{"compound": "Ti3Ir2In3", "space_group": "P-62m", "system": "(10-10) surface, 19.0 Å film", "method": "r²SCAN+SOC", "remark": "doubtful: it includes the strain energy of another functional's geometry", "γ_surf [J m⁻²]": 1.89}
{"compound": "tetragonal Pd5Fe3", "space_group": "P4/mmm", "system": "(110) slab, 9.6 Å slab", "method": "DFT-HSE06", "remark": "doubtful: it includes the strain energy of another functional's geometry", "γ_surf [J m⁻²]": 1.46}
{"compound": "orthorhombic HgBa2Sb2", "space_group": "Cmc2_1", "method": "DFT-HSE06", "calculated direct band gap [eV]": 0.517}
{"compound": "Cu3Sn2Bi", "space_group": "P63/mmc", "system": "In substituting for Sn, 1 in 12", "method": "DFT-PBEsol", "substitution energy E_sub [eV]": 0.13}